Simulation summary

PBEsol run on ordered Ta0.5Nb0.5VSi2 (Pmmm), at p = 12 GPa finished: cell volume per atom = 13.3 Å³/atom